DFT results

Calculations on a (110)-oriented CoNiCu₃ surface [I4mm, #107] (5.3 Å film) with HSE06 (remark: doubtful: the cells may be in different spin or electronic states, so their differences needn't come from the stated change) yield a density of states within about 0.2 eV of the Fermi level of 0.267 states/eV per atom, a spin polarisation near the Fermi level of -7.84 % and a largest spin moment on one atom of 1.982 μB.
With MS0, we obtain for Ba₅Bi₂O₂ [C2/m, #12] (remark: doubtful: it includes the strain energy of another functional's geometry) an energy of formation of -1.8 eV/atom.
With r2SCAN+SOC, we obtain for BaCuSn [C2/m, #12] a density of states within about 0.2 eV of the Fermi level of 0.580 states/eV per atom.
Calculations on ScGeSe [P4/nmm, #129] with PBEsol yield a bulk modulus of 86 GPa.